[MS0] hexagonal Pd12FeTi3 (space group P-6m2, #187), neutral vacant Ti site (site 1 of 2), 48-atom supercell, referenced to the pure elements (remark: doubtful: it includes the strain energy of another functional's geometry): defect formation energy = 4.4 eV
[PBEsol] TiHf2Se4Te2, neutral vacant Hf site (next to 3 Se and 3 Te) in a sheet, 27-atom supercell, referenced to the pure elements: defect formation energy = 4.8 eV
[HSE06] tetragonal Fe2Sr2OSe2F2 (space group I4/mmm, #139), neutral vacant Fe site, 36-atom supercell, referenced to the pure elements (remark: doubtful: it includes the strain energy of another functional's geometry): defect formation energy = 2.2 eV
[HSE06] tetragonal CaBaSb (space group P4/nmm, #129), neutral vacant Sb site, 24-atom supercell, referenced to the pure elements (remark: doubtful: it includes the strain energy of another functional's geometry): defect formation energy = 3.6 eV
[HSE06] tetragonal RhRu3Y2Si4 (space group P-4m2, #115), neutral native Si interstitial, 30-atom supercell, referenced to the pure elements (remark: doubtful: it includes the strain energy of another functional's geometry): defect formation energy = 2.5 eV
[SevenNet-0 (machine-learned potential)] cubic Ga4W (space group Im-3m, #229), neutral vacant Ga site, W-rich limit, 40-atom supercell: defect formation energy = 1.9 eV
[HSE06] orthorhombic In7N2PAs4 (space group Imm2, #44), neutral vacant In site (site 5 of 7), 28-atom supercell, referenced to the pure elements (remark: doubtful: it includes the strain energy of another functional's geometry): defect formation energy = 4.0 eV
[SevenNet-l3i5 (machine-learned potential)] orthorhombic Ni4Pt2FeMn (space group Pmm2, #25), neutral antisite Pt on the Ni sublattice (site 1 of 4), 32-atom supercell, referenced to the pure elements: defect formation energy = 0.5 eV
[PBEsol] triclinic AuMgF5 (space group P-1, #2), neutral vacant F site (site 1 of 3), 28-atom supercell, referenced to the pure elements: defect formation energy = 3.3 eV
[MS0] triclinic SnGe6 (space group P-1, #2), neutral antisite Ge on the Sn sublattice, Ge-rich limit, 28-atom supercell (remark: doubtful: it includes the strain energy of another functional's geometry): defect formation energy = 0.1 eV
[LDA] rhombohedral In4BiCuSe8 (space group R3m, #160), neutral vacant Se site (next to 1 Cu and 3 In), 28-atom supercell, referenced to the pure elements (remark: doubtful: it includes the strain energy of another functional's geometry): defect formation energy = 1.9 eV
[PBEsol] trigonal SnCuZr (space group P31m, #157), neutral vacant Sn site (6-fold site), 27-atom supercell, referenced to the pure elements: defect formation energy = 2.2 eV
[r2SCAN+rVV10] rhombohedral Ga2Zn2SrBa2 (space group R-3m, #166), neutral vacant Sr site, 28-atom supercell, referenced to the pure elements: defect formation energy = 3.4 eV
[GAM] orthorhombic Zn6Ni (space group Cmcm, #63), neutral vacant Zn site (next to 2 Ni and 7 Zn), Ni-rich limit, 28-atom supercell (remark: doubtful: it includes the strain energy of another functional's geometry): defect formation energy = 1.8 eV
[optB86b-vdW] tetragonal GaCu2Hf2 (space group P4/mbm, #127), neutral native Cu interstitial, 30-atom supercell, referenced to the pure elements (remark: doubtful: it includes the strain energy of another functional's geometry): defect formation energy = 0.6 eV
[HSE06] trigonal IrCuK2H6 (space group P-3m1, #164), neutral vacant Ir site, 60-atom supercell, referenced to the pure elements (remark: doubtful: it includes the strain energy of another functional's geometry): defect formation energy = 7.2 eV